r²SCAN+rVV10 on rescaled r²SCAN geometries gives N bound to the Ti vacancy in TiC [Fm-3m] (N adjacent to 5 Ti, with C of the host shifted off the regular lattice sites) (remark: not checked against measurements; the lowest interstitial has a host atom off its site, which may take a high barrier to reach; in the undisturbed crystal it would dissolve less, bind to vacancies much more strongly and perhaps move faster; the lone vacancy reconstructs, with host C displaced off the lattice sites) an interstitial N–vacancy binding energy without zero-point correction (positive = attractive) of 3.52 eV and a zero-point-corrected vacancy binding energy E_bind of interstitial N (ZPE from r2SCAN, positive when binding is favorable) of 3.52 eV. TASK on r²SCAN geometries predicts that GaP (F-43m) at a substitutional Al doping level of 7.7×10²⁰ cm⁻³ (Ga-site dopant fraction x = 3.12%) (periodic dopants in the neutral charge state, lattice vectors of the r2SCAN-relaxed undoped host, spin-orbit effects omitted) (remark: not checked against measurements) has a ΔEV on doping (host-core aligned) of -0.016 eV, a spectral weight PKm(k) of the valence band edge state of 100 %, an Al contribution to the valence band maximum of 0.4 %, a CBM energy of the doped crystal relative to the pristine CBM, after alignment at the host cores of -0.010 eV, an unfolded spectral weight of the conduction band minimum of 99 % and a fraction of the conduction band edge state on aluminum of 1.0 %. r²SCAN+rVV10 gives the reaction Ge-Ge + H2O → Ge-OH + H-Ge of one molecule with one Ge-Ge bond in amorphous GeSe (at one 2.56 Å bond picked as typical, with the attacked Ge bonded to 1 Se and 2 Ge, and the leaving Ge to 1 Se and 3 Ge at angles of 98°, 128° and 132° to the bond, at the transition state) (remark: a learned potential made the glass; the attacked bond doesn't fully break) a ν_imag (rest of the glass frozen) of 1149 1/cm, a distance d between the Ge at the site of attack and the leaving Ge of 2.44 Å, a r(Ge_attacked–O_molecule) of 1.93 Å, a distance between the attacking molecule's oxygen and the transferring hydrogen of 1.45 Å and a d(Ge_leaving–H_transferred) of 1.73 Å. rev-vdW-DF2 predicts that Mo_Si in NiSi(010) (Ni/Si-terminated, site depth 3.3 Å) (unit cell with b < a < c) has a signed vertical distance of Mo above the clean slab's top atoms of -2.96 Å, a shift of Mo from its lattice site of 0.65 Å, a distance between Mo and the closest Si atom of 2.47 Å, a distance between Mo and the closest Ni atom of 2.48 Å, a Bader charge on Mo of 0.49 e and a max. host atom displacement of 1.01 Å. r²SCAN+rVV10 predicts that a free-standing (011) film of 5 cation layers cut from polar orthorhombic (Pmn21) HfO2 (indexed on a 3.4 × 5.1 × 3.8 Å cell, with 2 × (O replaced by NH) on each face per 43 Å² cell) (remark: not checked against measurements; it may have no barrier to the lower form; sensitive to the arrangement of H; only metastable; the k-mesh can miss a band edge) has an electron affinity of the P+ face measured from the bulk EC of 1.33 eV and an EA (bulk band edge, negative polar face) of 3.50 eV. r2SCAN gives an In atom (with a share of the trapped electrons; neighbours O at 2.11, 2.13, 2.14, 2.16 and 2.46 Å; nearest metal In at 2.96 Å; 2.21 Å from the defect) at an O vacancy with one H 2.0 Å away (charge -1; as H on metal; the missing O was bonded to 3 In and 1 Ga; the metals nearest to the vacant site are Ga at 1.8 Å, In at 1.8 Å, In at 2.2 Å, In at 2.4 Å and Ga at 3.8 Å) in amorphous In-Ga-Zn-O (In:Ga:Zn = 3:2:1) (remark: such values missed their lab check, which had only other elements; a learned potential made the glass; it may ionize in a larger cell; metals trap two of the electrons, and in HSE06 such forms are almost never as stable as charge +1) a ¹¹⁵In quadrupolar coupling constant C_Q of 147 MHz and an asymmetry parameter η of the electric field gradient tensor of 0.77. r²SCAN+rVV10 predicts that the reaction Zn(C2H5)2(g) → ZnC2H5* + C2H5* (dissociative adsorption; ZnC2H5 goes to the As atom and C2H5 to the In atom) at a threefold atom at the trench's edge and the dimer atom that it bears (bare In and bare As) on clean InAs(001)-β2(2×4) (surface supercell of 2.96 nm²) has a ZPE correction to the activation barrier, relative to the adsorbed state of 0.00 eV, a zero-point vibrational contribution to the energy of the activated complex, relative to the separated reactants of -0.02 eV, a zero-point energy correction to the adsorption energy before reaction of -0.02 eV and a change in zero-point energy from the separated reactants to the product of 0.02 eV. r²SCAN+rVV10 predicts that the etch step *ZnF + *O + HF(g) + H2O(g) → *ZnF-F + *O-H + H2O(g), where F is shared with Zn and Zn (HF splitting its H-F bond over ZnF and O, with H2O as the proton's relay) on wurtzite ZnO(10-10) fluorinated to 11.9 F nm⁻² (site Zn initially bonded to O (1.88 Å), O (1.93 Å), O (1.99 Å) and F (2.05 Å), 1.34 nm² cell) (remark: not checked against measurements; the surface is metastable, as it has a lower form) has a co-adsorption energy of the two reactant molecules (negative if bound) of -1.66 eV, an E_rxn (non-interacting products minus non-interacting reactants) of -1.11 eV, an adsorbed product complex energy with respect to the isolated reactants of -2.13 eV and a desorption energy of the gas-phase product of 1.02 eV. r²SCAN+rVV10 gives one Ne atom in glassy LaAlO3 (at one cell's bottleneck, in a ring of 2 Al, 2 La and 4 O atoms, centred 1.15 Å from the nearest atom of the undisturbed glass, closest contact Ne to O 2.33 Å, at the transition state) (remark: a learned potential made the glass; bonds of the glass change; the top is approximate, as no saddle converged) a rigid-host harmonic ω_max of the guest of 370 1/cm and a 2nd highest harmonic vibrational wavenumber of the guest in the rigid glass of 260 1/cm. r²SCAN+rVV10//rev-vdW-DF2 predicts that the elementary step AlCl3* → AlCl2* + Cl* on the Al/Ni-terminated NiAl(110) surface precovered by 3.0 Me-amd nm⁻² (1.64 nm² cell, Me-amd: N,N'-dimethylacetamidinate) (remark: the same calculation in rev-vdW-DF2 missed its lab check on clean surfaces' barriers; the clean surface's cell may differ in width) has a ΔΔE_TS (covered − clean, each vs. gas phase) of 0.30 eV. r²SCAN with semicore states predicts that a Ga atom (bonded to 4 O at 1.81 to 1.88 Å) in amorphous Ga-Zn oxide (Ga:Zn = 5:1) (defect-free, quenched sample 3) (remark: such values missed their lab check; a learned potential made the glass) has a quadrupole interaction constant C_Q of the ⁷¹Ga nucleus of 26.3 MHz. r²SCAN + T-matrix and Boltzmann transport predicts that a Sr dopant on an In site in ZnInGaO4 [R3m] (ordered cell, q = -1, no phonon-electron scattering, isotropic average) (remark: this method missed its lab check on dopants that give free carriers; the defect's scattering is probably a little low; the real, disordered material conducts heat much less well) has a lattice contribution to the thermal conductivity at 300 K with 1 × 10¹⁷ defects per cm³ of 24.0 W/mK, a lattice thermal conductivity (LTC) with 1 × 10^18 defects/cm^3 at T = 300 K of 24.0 W/mK, a kL (300 K, defect conc. 1e19 cm⁻³) of 23.8 W/mK, a κL at 300 K with 1 × 10²⁰ defects/cm³ of 22.4 W/mK and a phonon thermal conductivity at 300 K and a defect density of 1 × 10²¹ cm⁻³ of 16.7 W/mK.